First-principles data

Within DFT-PBE, the AuPd(11-20) surface (space group R-3m) (8.6 Å film) is found to have a work function Φ of 5.06 eV.
Within DFT-HSE06, a substitutional Zn impurity at the Bi site (Zn(Bi)) in a sheet of BiSbSeTe₂ (1 in 4) (remark: doubtful) is found to have a work function Φ of 5.40 eV.
Within vdW-DF-C09, the Ga₄Ni₃(001) surface (space group C2/m) (9.3 Å film) is found to have a work function Φ of 4.31 eV.
A sheet of Hf4Se4Te3S (space group P3m1) (2 layers) was studied in PBE+D3(BJ) (remark: doubtful), where its work function Φ equals 4.92 eV.